Simulation summary

At the DFT (r2SCAN) level, the (100) surface of Ba4Ga2O7 [P2_1/c, #14] (remark: perhaps lowered by a distortion) shows a γ_surf of 0.60 J/m².
At the DFT (r2SCAN) level, the (101) surface of NdAg2Si2 [I4/mmm, #139] shows a γ_surf of 1.34 J/m².
At the DFT (r2SCAN) level, the (100) surface of IrN2 [P21/c] shows a γ_surf of 1.77 J/m².
At the DFT (r2SCAN) level, the (112) surface of Hg2SnSiP4 [I-4, #82] shows a γ_surf of 0.69 J/m².
According to DFT (r2SCAN), the (10-11) surface of Fe6SiB2 [P-62m, #189] has a γ_surf of 2.22 J/m².
According to r²SCAN+rVV10, the (210) surface of Mg4CdSe5 [I-4, #82] has a γ_surf of 0.60 J/m².
At the DFT (r2SCAN) level, the (110) surface of AgInSeS [I2_12_12_1, #24] shows a γ_surf of 0.40 J/m².
According to DFT (r2SCAN), the (201) surface of Zr4CuP [P4/mcc, #124] has a γ_surf of 1.92 J/m².